Computed values

the gas-phase protolysis Co(acac)2 + N2H4 → Co(NH2NH)(acac) + Hacac (Hacac: acetylacetone (enol), acac: acetylacetonate) was studied in r2SCAN-D4//ωB97X-D3(BJ) (remark: the same calculation in ωB97M-V missed its lab check on transition metals' reaction enthalpies; a ground state's spin is unsure), where its enthalpy of reaction at 298 K equals 128.6 kJ/mol.
A Ga atom (bonded to 4 O at 1.82 to 1.91 Å) in non-crystalline InGaZnO4 formed by cooling at 270 kelvin per picosecond (no defects, quench #6) was studied in LAK on r2SCAN geometries (remark: such values missed their lab check; a learned potential made the glass), where its ⁷¹Ga QCC (C_Q) equals -24.5 MHz.
The reaction Al* + F* + Al(CH3)3(g) → Al(CH3)* + AlF(CH3)2(g) at a top Al atom (originally bonded to 5 F) on amorphous AlF3 (1.39 nm² surface cell) was studied in ωB97M-V//r2SCAN+rVV10 (remark: not checked against measurements; one site of one small amorphous model), where its reaction energy of ligand uptake equals -0.26 eV.
Within DFT-PBEsol, the open step along [1-100] on the (0001) surface of Ru (P63/mmc) (unreconstructed, one layer high, from the vicinal (11-28) surface with terraces 5.4 Å wide, mean of two alternating steps, mean over the Ru atoms with 11 neighbours within 3.15 Å) is found to have a displacement Δz from the ideal bulk site along the outward normal of the vicinal surface of 0.04 angstrom, an average relative bond-length change Δd/d_bulk of -0.3 % and an occupied d-band center relative to the Fermi level of -3.16 eV.
A Zn atom (neighbours O at 1.91, 1.94, 2.21 and 2.21 Å; nearest metal Zn at 2.81 Å; 2.09 Å from the defect) at an O vacancy (charge +1; the missing O was bonded to 4 Zn; nearest metals Zn at 2.0 Å, Zn at 2.0 Å, Zn at 2.1 Å, Zn at 2.2 Å and Zn at 2.8 Å) in amorphous Ga-Zn oxide (Ga:Zn = 1:5) was studied in HSE06 on r2SCAN geometries (remark: a learned potential made the glass; it may ionize in a larger cell; this form is never the stable one in HSE06), where its local s spin magnetization inside the PAW sphere equals 0.026 electrons, its p-electron spin moment of the atom within its PAW sphere equals 0.023 electrons and its nd↑ − nd↓ in the atom's PAW sphere equals 0.011 electrons.
Within PBE0-D3(BJ)//ωB97X-D3(BJ), the gas-phase dissociation InBr3(PMe3) → InBr3 + PMe3 (remark: not checked against measurements) is found to have a BDE at 0 K of 1.54 eV.
Within HSE06 on r2SCAN geometries, an O atom (bonded to 3 In and 1 Ga at 1.82 to 2.34 Å) in In-Ga-O in the amorphous phase (In:Ga at. ratio 3:1) (no defects, quench #3) (remark: such values missed their lab check; a learned potential made the glass) is found to have a NQCC C_Q for ¹⁷O of -1.89 MHz.
Cu(100) under 3% of biaxial tension was studied in RPBE, where its E_vac − EF equals 4.27 eV.
CH3CCCCH2 adsorbed on the Al/Rh-terminated RhAl(110) surface was studied in optB88-vdW//rev-vdW-DF2 (remark: the same calculation in rev-vdW-DF2 missed its lab check), where its formation energy with CH4(g) and H2(g) as reference states equals 5.86 eV.
gas-phase ligand exchange between MoCl4 and Al(N(CH3)2)3 to form Mo(N(CH3)2)Cl3 and Al(N(CH3)2)2Cl was studied in ωB97X-D3(BJ), where its entropy of reaction at 298 K and 1 bar equals 33.9 J/(mol K) and its ZPE correction to ΔH_rxn equals 0.8 kJ/mol.
Within ωB97M-V/C-PCM//B3LYP-D4, the breaking of the Si-O bond in Si(OH)3-OH with H2F3⁻ as the aqueous etching species (3 additional explicit water molecules, 1 M etchant, associative mechanism) (remark: this method missed its lab check; the change with temperature is unreliable) is found to have a log10 of the Eyring rate constant per bond (s⁻¹) at 80 °C and 1 M etchant of 3.8.
TiCl4(ads) on TiSi2(021) (C49 structure, Si termination, a < c < b) was studied in optB88-vdW//rev-vdW-DF2 (remark: the same calculation in rev-vdW-DF2 missed its lab check), where its surface binding energy of the adsorbate, Eb (negative if bound) equals -0.56 eV and its E_form (ref. Ti(s), HCl(g), H2(g)) equals -5.62 eV.
Within scalar-relativistic LDA, an isolated system of one neutral neon atom and one neutral arsenic atom (lowest state found, referenced to the free atoms) (remark: not checked against measurements) is found to have a two-body interaction energy at 0.45 Å separation of 902.9 eV, a two-body interaction energy at 0.5 Å separation of 665.2 eV, a two-body interaction energy at 0.6 Å separation of 387.5 eV, a two-body interaction energy at 0.7 Å separation of 234.5 eV, a two-body interaction energy at 0.8 Å separation of 139.4 eV and a two-body interaction energy at 0.9 Å separation of 82.72 eV.
Hg on Ga's site in wurtzite GaN (P63mc) (net spin 2 μB at charge +1 and 1 μB at charge 0) was studied in HISS (remark: this method missed its lab check), where its (+/0) thermodynamic transition level above the valence band edge equals 0.48 eV and its (+/0) thermodynamic transition level below the conduction band edge equals 3.58 eV.
D513 Cu2Al3(11-20) with a flat, clean surface (142 Å² surface cell) was studied in DFT (r2SCAN) (remark: not checked against measurements), where its fraction of reflected electrons with conserved in-plane wavevector equals 1 and its R_inter (fraction of electrons reflected into another band) equals 0.07.
Within HSE06-D3//r2SCAN+rVV10, SiHMe3 adsorbed on bare Ge(100), with buckled dimers (p(2×2)) (molecular adsorption, coverage 0.78 nm⁻²) (remark: the same calculation in r2SCAN+rVV10 missed its lab check) is found to have an adsorption energy, negative when adsorption is favourable of -0.88 eV.
B_S in free-standing monolayer 2H-MoS2 was studied in dielectric-dependent range-separated hybrid r2SCAN (remark: such values missed their lab check), where its (+/0) thermodynamic transition level above the valence band edge equals 0.21 eV, its (+/0) thermodynamic transition level below the conduction band edge equals 2.54 eV, its charge-state transition energy E(+1/0) on the absolute vacuum scale equals -6.45 eV, its (0/-) thermodynamic transition level above the valence band edge equals 1.19 eV, its (0/-) thermodynamic transition level below the conduction band edge equals 1.57 eV and its charge-state transition energy E(0/-1) on the absolute vacuum scale equals -5.47 eV.
The step along [010] on the (100) surface of Al (Fm-3m) (one atomic layer in height, derived from (301) without reconstruction, steps separated by terraces of width 6.0 Å) was studied in LDA on rescaled PBEsol geometries (remark: the same calculation in r2SCAN+rVV10 missed its lab check), where its E_step per period along the step equals 236 meV and its step formation energy β per unit length equals 59.1 meV/Å.
the gas-phase dissociation IrCp(N2) → Ir(N2) + Cp was studied in r2SCAN-D4//ωB97X-D3(BJ) (remark: not checked against measurements), where its BDE at 0 K equals 3.57 eV.
Within transition-state theory on HSE06-D3(BJ)//r2SCAN+rVV10, (cyclopentadienyl)tris(dimethylamido)hafnium adsorbed on a full inhibitor layer of methanesulfonic acid (bound by MeSO3H + NH2* → CH3SO3* + NH3; 3.4 per nm²), less one molecule per cell, on amorphous Si3N4 with 4.3 NH2 and 4.3 NH per nm² (1.16 nm² cell, gas at 10 Pa) (remark: not checked against measurements; one patch of a glass that a learned potential made; the slab has a lower form; with estimated vibrations) is found to have a log10(equilibrium coverage) of the molecularly adsorbed species at 250 °C, as a fraction of sites and with reactions neglected of -5.6.
Within ωB97M-V/SMD//B3LYP-D4, the first transition state in the aqueous cleavage of the Si-C bond of SiF3-CH3 (a cluster model of a low-k organosilicate) by water (4 further explicit waters, in pure water, associative path; at this point: Si-O forms) is found to have a Wiberg index of the scissile Si–C bond to the leaving group of 0.83, an IAO atomic charge at the Si centre of 1.96 e, an IAO atomic charge on the departing C atom of -0.94 e and a Wiberg bond index of the forming Si–O bond of 0.24.
V(NMe2)4 adsorbed on α-cristobalite SiO2(101) with 4.9 single silanols per nm² (molecular adsorption, coverage 0.61 nm⁻²) was studied in RPBE-D3//r2SCAN+rVV10 (remark: the same calculation in r2SCAN+rVV10 missed its lab check; at best metastable, as a reacted form is lower in r2SCAN+rVV10), where its adsorption energy, negative when adsorption is favourable equals -0.96 eV.
the gas-phase dissociative electron attachment e⁻ + InH2(OSiMe3) → InH2⁻ + OSiMe3 was studied in r2SCAN-D4//ωB97X-D3(BJ) (remark: not checked against measurements), where its thermochemical onset at 0 K equals 2.60 eV.
Within r2SCAN+rVV10, the reaction SnH4(g) → SnH3* + H* (dissociative adsorption) at the two atoms of one dimer (bare Ge and bare Ge) on hydrogen-passivated (2×1) reconstruction of the silicon (001) surface, outside the reaction site (2.36 nm² surface cell) is found to have a Sn-Ge bond length of the newly formed bond in the product of 2.61 angstrom and a H-Ge bond length of the newly formed bond in the product of 1.54 angstrom.